Formula  Case  Method  Remark  Bader charge of Ta (ground state) [e]  Bader charge of Ta (with the core hole, counting its charge) [e]  Adsorbate's gain of Bader electrons with the core hole (which overstates the charge transfer)
clean (-111) face of ZrO2 in the monoclinic phase  Ta atom (in C12H29N3Ta; bonded to 3 N, and to O of the surface) of reacted Ta(NtBu)(NEt2)3 (split into C12H29N3Ta (on O and Zr) and C4H10N (on Zr)), at a coverage of 0.56/nm²  r2SCAN on r2SCAN+rVV10 geometries  other products may be lower  2.49  2.25  0.33